formula & symmetry & system & functional & remark & result \\
\hline
Al2PAs & P-4m2 & +1.2% [001] uniaxial strain & GFN1-xTB (tight binding) & - & mean atomic volume 21.5 Å³ per atom \\
BaLaS2F & P4/nmm & +1% biaxial strain in the (100) plane & PBEsol+D3(BJ) & - & calculated bandgap 0.17 eV \\
Pt3Au2 & R-3m & sheared by +3% between the [11-20] and [0001] axes & r2SCAN & - & min. optical phonon freq. at Γ (imag. as negative) 26.38 1/cm \\
Sc4La3BiO12 & P1 & -1% biaxial strain in the (001) plane & HSE06 & - & calculated E_g^dir 4.672 eV \\
Ti3MgN2 & P63/mmc & - & PBEsol & - & incompressibility 139 GPa \\
W2Ta3 & C2/m & in the Nb2Ta3 lattice & r2SCAN & without LO-TO splitting & highest phonon wavenumber at q = 0 (without LO–TO splitting) 159 1/cm \\
BaCuZnIn & R3m & - & HSE06 & - & density of states N(E) averaged over approximately E_F ± 0.2 eV 0.382 states/eV per atom; average v_F 5.990 10⁵ m/s \\
Mo2O2BrCl7 & P1 & - & LDA & doubtful: it includes the strain energy of another functional's geometry & E_form -1.30 eV atom⁻¹ \\
NiGe (nickel germanide) & Pmmn & - & PET-MAD-S 1.6 (machine-learned potential) & - & min. optical phonon freq. at Γ (imag. as negative) 77.72 1/cm \\
AgCuAl4 & P4/mmm & - & r²SCAN+D3(BJ) & - & density of states N(E) averaged over approximately E_F ± 0.2 eV 0.238 states/eV per atom \\
galena (lead(II) sulfide) & Fm-3m & uniaxial strain ∥ [110]: +1%, transverse dimensions constant & optB88-vdW & - & elastic strain energy 0.764 meV/atom; uniaxial stress (+ tensile, − compressive) 0.864 GPa \\
CuHfAs2 & R-3m & - & r2SCAN & without LO-TO splitting & highest phonon wavenumber at q = 0 (without LO–TO splitting) 195 1/cm \\
MgCdSe2 & P-4m2 & - & r²SCAN+D4 & - & average electronic part of the relative permittivity 5.204; zero-frequency electronic refractive index (directional average) 2.281 \\
KB2NbO6 & R-3 & - & PBEsol & - & min. optical phonon freq. at Γ (imag. as negative) 109.8 1/cm; average electronic part of the relative permittivity 3.672; zero-frequency electronic refractive index (directional average) 1.916; birefringence (n_e − n_o) -0.373 \\
AgRuGa & Pmmm & - & HSE06 & - & θ_D from the mean sound velocity 312.1 K \\
InGaSTe & P-3m1 & -1.5% biaxial strain in (0001), no Poisson relaxation & HSEsol & - & calculated bandgap 0.34 eV \\
monoclinic Ga2S3 & Cc & at 4 GPa & r2SCAN & doubtful: two programs disagree under PBEsol & ⟨d_NN⟩ 2.226 Å; distance from gallium to the closest atom in its first coordination shell 2.185 Å; longest Ga–neighbour distance in the first coordination sphere 2.305 Å \\
MgRuGa & Pmmm & - & SOGGA & - & min. optical phonon freq. at Γ (imag. as negative) 143.1 1/cm \\
CoIrSi4 & R-3m & - & r²SCAN+SOC & - & mean atomic volume 13.8 Å³ per atom \\
Ba2SiO4 (barium orthosilicate) & I4/mmm & - & HSE06 & - & calculated bandgap 4.49 eV \\
MgPb3Sn2Se6 & P3m1 & sheared by +3.6% between the [11-20] and [1-100] axes & r2SCAN & doubtful: the gap is so narrow that the bands may be crossed or inverted & calculated bandgap 0.09 eV \\
α′-CoFe & - & -1% biaxial strain parallel to (111) & PET-OMat-S (machine-learned potential) & - & elastic strain energy 2.726 meV/atom; half-trace of the in-plane stress tensor (compression negative) -3.896 GPa \\
Zr2PtSi2 & P4/mbm & - & rSCAN & - & calculated bandgap 0.00 eV \\
Cu2Al2Te3Se & C2 & - & HSE06 & - & E_form -0.58 eV atom⁻¹ \\